{"formula": "post-reaction complex of the ligand exchange Pt(CH3)2(CO)2 + AlH3 → PtH(CH3)(CO)2 + AlH2(CH3) in the gas phase", "case": "singlet state", "xc": "r2SCAN-D4//ωB97X-D3(BJ)", "remark": "not checked against measurements", "298 K enthalpy referenced to the isolated reactants [kJ/mol]": -91.0}
{"formula": "the reactant complex of the gas-phase ligand exchange Mo(CH2CHCH2)4 + Al(CH3)3 → Mo(CH2CHCH2)3(CH3) + Al(CH2CHCH2)(CH3)2", "case": "singlet", "xc": "r2SCAN-D4//ωB97X-D3(BJ)", "remark": "not checked against measurements", "298 K enthalpy referenced to the isolated reactants [kJ/mol]": -35.2}
{"formula": "an intermediate of the gas-phase ligand exchange Pt(acac)2 + Al(CH3)2Cl → Pt(acac)Cl + Al(acac)(CH3)2", "case": "singlet, with both the old and the new bonds; acac: acetylacetonate", "xc": "ωB97M-V//ωB97X-D3(BJ)", "remark": "not checked against measurements", "298 K enthalpy referenced to the isolated reactants [kJ/mol]": -86.8}
{"formula": "pre-reaction complex of the gas-phase protolysis RuCl4 + HCOOH → Ru(HCOO)Cl3 + HCl", "case": "singlet state", "xc": "r2SCAN-D4//ωB97X-D3(BJ)", "remark": "not checked against measurements; a ground state's spin is unsure", "298 K enthalpy referenced to the isolated reactants [kJ/mol]": -55.1}
{"formula": "post-reaction complex of the ligand exchange WH3Br2 + AlH3 → WH4Br + AlH2Br in the gas phase", "case": "spin-1/2 state", "xc": "r2SCAN-D4//ωB97X-D3(BJ)", "remark": "not checked against measurements; strong spin-orbit coupling is left out", "298 K enthalpy referenced to the isolated reactants [kJ/mol]": -198.6}
{"formula": "post-reaction complex of the ligand exchange Rh(CH3)F5 + Al(CH3)3 → Rh(CH3)2F4 + Al(CH3)2F in the gas phase", "case": "quartet electronic state", "xc": "ωB97M-V//ωB97X-D3(BJ)", "remark": "not checked against measurements; a species has a lower, rearranged form; a species is a high-lying quartet, not what would really form", "298 K enthalpy referenced to the isolated reactants [kJ/mol]": -601.5}
{"formula": "the product complex of the gas-phase ligand exchange MoO2(acac)2 + Zn(C2H5)2 → MoO2(C2H5)(acac) + Zn(C2H5)(acac)", "case": "singlet; acac: acetylacetonate", "xc": "PW6B95-D3(BJ)//ωB97X-D3(BJ)", "remark": "not checked against measurements", "298 K enthalpy referenced to the isolated reactants [kJ/mol]": -106.0}
{"formula": "reactant complex of the gas-phase abstraction Ni(tmeda)Cl2 + O → Ni(CH3N(CH2)CH2CH2N(CH3)CH3)Cl2 + OH", "case": "triplet; tmeda: tetramethylethylenediamine", "xc": "r2SCAN-D4//ωB97X-D3(BJ)", "remark": "not checked against measurements; spin-contaminated", "298 K enthalpy referenced to the isolated reactants [kJ/mol]": -164.5}
{"formula": "intermediate of the gas-phase reaction Ru(cyclo[CHCHCHCHN])(EtCp) + Si(CH3)(OSiH3)3 → Ru(cyclo[CHCHCHCHN])(CH3) + Si(OSiH3)3(cyclo[C(CH2CH3)CHCHCHCH])", "case": "singlet, whose only reacting bonds are the old Ru-C and the new Ru-C; second reactant: a molecular model of a methyl; surface modeled: a low-k organosilicate", "xc": "PBE0-D3(BJ)//ωB97X-D3(BJ)", "remark": "not checked against measurements", "298 K enthalpy referenced to the isolated reactants [kJ/mol]": 177.5}
{"formula": "reactant-side complex in the gas-phase protolytic ligand exchange TiCl4 + CH3C(O)OH → Ti(CH3C(O)O)Cl3 + HCl", "case": "singlet state", "xc": "PW6B95-D3(BJ)//ωB97X-D3(BJ)", "remark": "not checked against measurements", "298 K enthalpy referenced to the isolated reactants [kJ/mol]": -45.7}
{"formula": "post-reaction complex of the ligand exchange In(C2H5)Cl2 + Zn(C2H5)2 → In(C2H5)2Cl + Zn(C2H5)Cl in the gas phase", "case": "singlet state", "xc": "r2SCAN-D4//ωB97X-D3(BJ)", "remark": "not checked against measurements", "298 K enthalpy referenced to the isolated reactants [kJ/mol]": -147.9}
{"formula": "initial complex of WH3Cl3 with BH3 on the gas-phase ligand-exchange pathway to WH4Cl2 + BH2Cl", "case": "singlet state", "xc": "ωB97M-V//ωB97X-D3(BJ)", "remark": "not checked against measurements", "298 K enthalpy referenced to the isolated reactants [kJ/mol]": -68.5}
{"formula": "the reactant complex of the gas-phase protolysis ScCp2Cl + CH3CH2OH → Sc(CH3CH2O)Cp2 + HCl", "case": "singlet", "xc": "PBE0-D3(BJ)//ωB97X-D3(BJ)", "remark": "not checked against measurements", "298 K enthalpy referenced to the isolated reactants [kJ/mol]": -78.1}
{"formula": "product complex of the gas-phase protolysis Sb(N(CH3)2)3 + HI → Sb(N(CH3)2)2I + HN(CH3)2", "case": "singlet state", "xc": "PBE0-D3(BJ)//ωB97X-D3(BJ)", "remark": "not checked against measurements", "298 K enthalpy referenced to the isolated reactants [kJ/mol]": -138.6}
{"formula": "reactant complex (RC) of the oxidative addition Rh(CH2CHCH2)(CO)(g) + SiH2Cl2(g) → Rh(CH2CHCH2)(SiH2Cl)Cl(CO)(g)", "case": "singlet state", "xc": "ωB97M-V//ωB97X-D3(BJ)", "remark": "not checked against measurements", "298 K enthalpy referenced to the isolated reactants [kJ/mol]": -141.3}
{"formula": "reactant complex of the gas-phase ligand exchange ScCp2Cl + SiH3N(CH3)2 → Sc(N(CH3)2)Cp2 + SiH3Cl", "case": "singlet state", "xc": "r2SCAN-D4//ωB97X-D3(BJ)", "remark": "not checked against measurements", "298 K enthalpy referenced to the isolated reactants [kJ/mol]": -54.0}
{"formula": "the reactant complex of the gas-phase reaction Hf(MeCp)2(CH3)2 + HOSiH2OSiH2OH → Hf(OSiH2OSiH2OH)(MeCp)2(CH3) + CH4", "case": "singlet; path: direct proton transfer from the second OH; second reactant: a molecular model of a pair of neighbouring silanols; surface modeled: silica", "xc": "r2SCAN-D4//ωB97X-D3(BJ)", "remark": "not checked against measurements", "298 K enthalpy referenced to the isolated reactants [kJ/mol]": -28.0}
{"formula": "an intermediate of the gas-phase protolysis Pt(CH3)2CpCl + HCl → Pt(CH3)CpCl2 + CH4", "case": "singlet, whose only reacting bonds are the old Pt-C and the new H-C", "xc": "r2SCAN-D4//ωB97X-D3(BJ)", "remark": "not checked against measurements", "298 K enthalpy referenced to the isolated reactants [kJ/mol]": 126.6}
{"formula": "product complex of the gas-phase protolysis Ir(cod)Cp + N2H4 → Ir(NH2NH)(cod) + CpH", "case": "singlet; cod: 1,5-cyclooctadiene", "xc": "PBE0-D3(BJ)//ωB97X-D3(BJ)", "remark": "not checked against measurements", "298 K enthalpy referenced to the isolated reactants [kJ/mol]": 66.8}
{"formula": "the reactant complex of the gas-phase ligand exchange SiH(CH3)2(N(CH3)2) + Al(CH3)3 → Si(CH3)3(N(CH3)2) + AlH(CH3)2", "case": "singlet", "xc": "ωB97M-V//ωB97X-D3(BJ)", "remark": "not checked against measurements", "298 K enthalpy referenced to the isolated reactants [kJ/mol]": -100.6}
{"formula": "reactant complex of the gas-phase addition MoOCl4 + SiH3N(CH3)2 → Mo(N(CH3)2)(SiH3O)Cl4", "case": "singlet state", "xc": "PBE0-D3(BJ)//ωB97X-D3(BJ)", "remark": "not checked against measurements", "298 K enthalpy referenced to the isolated reactants [kJ/mol]": -30.5}
{"formula": "reactant complex of the gas-phase ligand exchange SnCl2 + Si(CH3)3(N(CH3)2) → Sn(N(CH3)2)Cl + SiCl(CH3)3", "case": "singlet state", "xc": "PBE0-D3(BJ)//ωB97X-D3(BJ)", "remark": "not checked against measurements", "298 K enthalpy referenced to the isolated reactants [kJ/mol]": -96.7}
{"formula": "initial complex of ReF6 with TiCl4 on the gas-phase ligand-exchange pathway to ReClF5 + TiCl3F", "case": "spin-1/2 state", "xc": "PW6B95-D3(BJ)//ωB97X-D3(BJ)", "remark": "not checked against measurements; strong spin-orbit coupling is left out", "298 K enthalpy referenced to the isolated reactants [kJ/mol]": -11.1}
{"formula": "the reactant complex of the gas-phase abstraction Ir(EtCp)(CO)2 + NH2 → Ir(cyclo[C(CH2CH2)CHCHCHCH])(CO)2 + NH3", "case": "doublet", "xc": "PW6B95-D3(BJ)//ωB97X-D3(BJ)", "remark": "not checked against measurements", "298 K enthalpy referenced to the isolated reactants [kJ/mol]": -14.9}
{"formula": "the reactant complex of the gas-phase ligand exchange TiH3Cl + AlH3 → TiH4 + AlH2Cl", "case": "singlet", "xc": "r2SCAN-D4//ωB97X-D3(BJ)", "remark": "not checked against measurements", "298 K enthalpy referenced to the isolated reactants [kJ/mol]": -190.3}
{"formula": "reactant complex of the gas-phase abstraction Rh(EtCp)(cod) + H → Rh(cyclo[C(CHCH3)CHCHCHCH])(cod) + H2", "case": "doublet; cod: 1,5-cyclooctadiene", "xc": "r2SCAN-D4//ωB97X-D3(BJ)", "remark": "not checked against measurements", "298 K enthalpy referenced to the isolated reactants [kJ/mol]": -79.0}
{"formula": "the product complex of the gas-phase protolysis AlHCl2 + H2 → AlH2Cl + HCl", "case": "singlet", "xc": "ωB97M-V//ωB97X-D3(BJ)", "remark": "not checked against measurements", "298 K enthalpy referenced to the isolated reactants [kJ/mol]": 115.6}
{"formula": "the reactant complex of the gas-phase ligand exchange GaHF2 + BH3 → GaH2F + BH2F", "case": "singlet", "xc": "PW6B95-D3(BJ)//ωB97X-D3(BJ)", "remark": "not checked against measurements", "298 K enthalpy referenced to the isolated reactants [kJ/mol]": -108.2}
{"formula": "post-reactive complex in the gas-phase reaction of SiH3N(CH3)2 with H2O2 to give SiH3OOH and HN(CH3)2", "case": "singlet state", "xc": "ωB97M-V//ωB97X-D3(BJ)", "remark": "not checked against measurements", "298 K enthalpy referenced to the isolated reactants [kJ/mol]": -72.5}
{"formula": "the reactant complex of the gas-phase ligand exchange TiHBr3 + BH3 → TiH2Br2 + BH2Br", "case": "singlet", "xc": "r2SCAN-D4//ωB97X-D3(BJ)", "remark": "not checked against measurements", "298 K enthalpy referenced to the isolated reactants [kJ/mol]": -209.1}
{"formula": "the reactant complex of the gas-phase abstraction Ga(CH3)3 + O → Ga(CH2)(CH3)2 + OH", "case": "triplet", "xc": "PBE0-D3(BJ)//ωB97X-D3(BJ)", "remark": "not checked against measurements", "298 K enthalpy referenced to the isolated reactants [kJ/mol]": -117.8}
{"formula": "reactant complex (RC) of the oxidative addition Mo(CH2CHCHCH2)2(g) + NH3(g) → MoH(CH2CHCHCH2)2(NH2)(g)", "case": "total spin 1", "xc": "PW6B95-D3(BJ)//ωB97X-D3(BJ)", "remark": "not checked against measurements", "298 K enthalpy referenced to the isolated reactants [kJ/mol]": -74.2}